First-principles data

Compound & Functional & Remark & Result \\
\hline
reaction CH2C(O)CHC(C)O* + O* → CHC(O)CHC(C)O* + OH* on the Mo(111) surface & harmonic transition-state theory on r2SCAN+rVV10//rev-vdW-DF2 & the same calculation in rev-vdW-DF2 missed its lab check on barriers & log10 of the forward rate constant in s⁻¹ (200 °C, per site at unit coverages) -1.0; log10 of the forward rate constant in s⁻¹ (300 °C, per site at unit coverages) 1.5; log10 of the forward rate constant in s⁻¹ (400 °C, per site at unit coverages) 3.3; log10 of the backward rate constant in s⁻¹ (300 °C, per site at unit coverages) 7.3 \\
the reaction CCOH* → CCO* + H* on Ru(0001) & harmonic transition-state theory on r2SCAN+rVV10//rev-vdW-DF2 & the same calculation in rev-vdW-DF2 missed its lab check on barriers & log10 of the forward rate constant in s⁻¹ (200 °C) 3.1; log10 of the forward rate constant in s⁻¹ (300 °C) 4.9; log10 of the forward rate constant in s⁻¹ (400 °C) 6.2; log10 of the backward rate constant in s⁻¹ (300 °C, per site at unit coverages) -2.2 \\